Simulation summary

[r2SCAN+rVV10] amorphous HfSiO4, reaction Si-O + HBr → Si-Br + H-O of one molecule with one Si-O bond, at one 1.61 Å bond picked for a low transition state, with the attacked Si bonded to 4 O, and the leaving O to 1 Si and 1 Hf at an angle of 109° to the bond (remark: barely checked against measurements; a learned potential made the glass; other bonds change too; probably about 0.2 eV too low, to judge by coupled cluster on molecules; the search is unsure in glasses with a metal; the attacked bond doesn't fully break; a higher saddle may lie on the way): saddle-point energy (isolated molecule + pristine glass taken as zero) = 0.28 eV
[r2SCAN-D4/SMD//B3LYP-D4] aqueous Sc-N scission with the HF/H3O⁺ pair as the etchant (Sc(OH)2(H2O)-NHSc(OH)2(H2O) cluster for ScN), reactants plus 3 explicit H2O, preformed etchant complex conc. 1 M, incoming group attaches to the metal first (remark: this method missed its lab check; the change with temperature is unreliable; the metal has fewer neighbors than in many solids, so may react far more easily than its film; the metal may hold too few waters; ωB97M-V's barriers on metals are below measured ones; forms with a further bridge, which can be much lower, were left out): base-10 logarithm of the per-bond Eyring rate in s⁻¹ at 80 °C and a pre-associated etchant concentration of 1 mol L⁻¹ = 7.0
[harmonic transition-state theory on optB88-vdW//rev-vdW-DF2] reaction Ru(cymene)(chd)* → Ru(chd)* + cymene* on Ru(10-15) precovered with 5.9 O per nm², 1.69 nm² cell, chd: 1,3-cyclohexadiene, cymene: p-cymene (remark: the same calculation in rev-vdW-DF2 missed its lab check on clean surfaces' barriers; the layer rearranges into a higher form than its reference, and a lower one may exist; an adsorbate's ring lies on the surface, and has nearly left its metal; an adsorbed state may be short-lived; it may split as it lands; the barrier may be far too high, as the path may not begin at the reactant's lowest pose; the search may have missed a lower arrangement of the layer; the path may rise further; only an estimate, as no saddle converged; may be too fast, as any rise to the separated fragments isn't counted): log₁₀ of the forward rate constant kf (s⁻¹) at 200 °C = 7.0, log₁₀ of the forward rate constant kf (s⁻¹) at 300 °C = 8.1, log₁₀ of the forward rate constant kf (s⁻¹) at 400 °C = 8.8
[ωB97M-V/SMD//B3LYP-D4] the aqueous cleavage of the Si-C bond of Si(OH)3-CH3 (a cluster model of a low-k organosilicate) by acid hydrolysis with H3O⁺, 6 further explicit waters, etchant at 1 mol/L, dissociative path (remark: this method missed its lab check; probably too high, as the hydronium must stay beside the bond): in vacuo electronic energy contribution to the free energy of activation at 25 °C = 68.1 kJ mol⁻¹, ΔΔG‡_solv (continuum model, 25 °C) = 48.7 kJ mol⁻¹, zero-point vibrational energy (ZPVE) contribution to the Gibbs energy of activation at 25 °C = 1.1 kJ mol⁻¹, finite-temperature enthalpy correction to the Gibbs free energy barrier (without ZPVE) at 25 °C = -2.2 kJ mol⁻¹, entropic contribution (−TΔS‡) to the Gibbs free energy of activation at 25 °C = 56.7 kJ mol⁻¹